Calculated properties

Within HSE, TaMoO₄(110) [No. 109] (9.7 Å slab) is found to have an electron affinity of 5.1 eV.

A neutral In-site vacancy (V_In) in ordered In₀.₅Sc₀.₅N [No. 26] (pure-element reservoirs, 32-atom supercell) was studied in LDA (remark: doubtful: it includes the strain energy of another functional's geometry), where its formation energy equals 7.2 eV.